compound	space group	theory	volume per atom [Å^3/atom]
SrAl2Si2	P-3m1	DFT-r2SCAN	23